DFT results

We ran r2SCAN+rVV10 on a gain peak (mostly the bend of OH bonded to two Al; the lower in wavenumber of 2 such) in the infrared difference spectrum (after less before, reacting groups only, field normal to the surface, 20 cm-1 line width) of the step O-H* + HfCl4 → O-HfCl3* + HCl on a-Al$_{2}$O$_{3}$ terminated by OH at an areal density of 7.2 nm⁻² (lateral cell size 1.1 nm²) (remark: not checked against measurements; one small patch, and a learned potential made the glass; other bonds also changed, which the equation doesn't show; the product may have lower forms) and found that its increase in I$_{IR}$ per cell, reported as one line of the same peak amplitude is 15 km/mol.
When a gain peak (mostly the O-H stretch of weakly hydrogen-bonded OH bonded to Hf and Si) in the infrared difference spectrum (after less before, reacting groups only, field normal to the surface, 20 cm-1 line width) of the step O-H* + O-Hf(OH)3* → (O)2Hf(OH)2* + H2O (earlier: HfCl4 binds at O-H and loses Cl as HCl, then H2O replaces the grafted group's Cl with OH, releasing HCl (three times)) on a-SiO$_{2}$ terminated by OH at an areal density of 4.1 nm⁻² (lateral cell size 1.5 nm²) is calculated with r2SCAN+rVV10 (remark: not checked against measurements; one small patch, and a learned potential made the glass; the product may have lower forms), the increase in I$_{IR}$ per cell, reported as one line of the same peak amplitude is 6.2 km/mol.